Calculated properties

revPBE gives NaMnAs [P4/nmm] a total magnetic moment per atom of 0.00 μB per atom.

DFT (r2SCAN) gives SnIn2CdO6 [#187] an average volume per atom of 13.9 Å3/atom.

LAK predicts that Cd3Ge2MgO6 [P4mm] (remark: doubtful) has a density of states within about 0.4 eV of the Fermi energy of 0.058 states/eV per atom.

AM05 gives Cu2CsBr3 [#63] an electron effective mass of 0.34 m_e.

r2SCAN+rVV10 predicts that CdPbS2 [#8] (at a pressure of 0.5 GPa) has an average volume per atom of 23.4 Å3/atom.

DFT (PBE) gives AlGa2P3 [#119] (-0.75% equibiaxial strain in (001)) an E(ε) − E(0) of 1.011 meV/atom and an average in-plane stress (tensile positive) of -0.993 GPa.

DFT (PBEsol) predicts that RuNiPt2 [P4/mmm] has a total magnetic moment per atom of 0.12 μB per atom.

PET-MAD-S 1.6 (machine-learned potential) predicts that Ta5TiC6 [Cmmm] has an average volume per atom of 11.0 Å3/atom.

DFT (PBEsol) predicts that Cs2Sn2Cl3Br3 [P4mm] (+1.6% biaxial strain in the (110) plane) has a direction-averaged hole mass m_h (harmonic mean) of 0.208 m_e and an average in-plane stress (tensile positive) of 0.416 GPa.

PET-OMat-S (machine-learned potential) predicts that SnTiBa2O6 [#225] (-0.8% equibiaxial strain in (001)) has an average volume per atom of 13.8 Å3/atom.

WC gives VTiO4 [#119] (I-4m2 symmetry prior to optimization) a density of states within about 0.2 eV of the Fermi energy of 0.526 states/eV per atom, a spin polarization near the Fermi level of 95.74 % and a largest local magnetic moment (spin contribution) of 0.946 μ_B.

PET-OMat-S (machine-learned potential) gives Hf2V [P-3m1] a softest optical mode frequency at q = 0 (negative if unstable) of 38.87 cm^-1.